Computed values

At the LDA level, Sb1 Sc2 Te1 (P63/mmc) shows a DOS within ~0.2 eV of EF of 0.584 states/eV per atom. At the HSE06 level, Al1 Ca1 La1 S4 (P21/m) shows an E_form of -1.92 eV atom⁻¹. According to HSE06, Ag4 Mg2 Sr1 (I4/mmm) has a calculated band gap of 0.00 eV. At the LDA level, a neutral Cu vacancy (site 2 of 2) in Cu6InGa (P-6m2) (24-atom cell) shows a DOS within ~0.4 eV of EF of 0.322 states/eV per atom. At the HSE06 level, the Au1 La4 Ru1 (110) surface (C2/c) (13.9 Å thick film) shows a calculated band gap of 0.00 eV. At the r2SCAN level, SrAg2Zn (R3m) shows a DOS within ~0.4 eV of EF of 0.410 states/eV per atom. At the MACE-MPA-0 (machine-learned potential) level, a neutral N vacancy defect (next to 3 Ga, 1 In and 2 Sc) in Ga1 In1 N3 Sc1 (C2/m) (vs. pure elements, 24 atoms/cell) shows an energy of formation of 2.17 eV. At the GAM level, the (110) surface plane of InAsO4 (indium orthoarsenate) (I41/amd) (9.7 Å thick film) shows a calculated min. direct gap of 2.066 eV. At the LDA level, a (010) film of Au3In5Sn (about 14 Å thick ({110} on the underlying cubic axes)) shows a work function φ of 4.30 eV. According to r2SCAN, a neutral P vacancy defect in Li1 Ni2 P2 (I4/mmm) (vs. pure elements, 25 atoms/cell) has an energy of formation of 2.64 eV. According to HSE06, the Ag1 Mg4 Pt2 (10-11) surface (R-3m) (11.5 Å thick film) (remark: doubtful: it includes the strain energy of another functional's geometry) has a surface energy per unit area of 1.22 J m-2. According to HISS+SOC, the (100) surface of Fr2VOF5 (I4mm) (6.3 Å film) (remark: doubtful: it includes the strain energy of another functional's geometry) has a surface energy per unit area of 0.11 J m-2.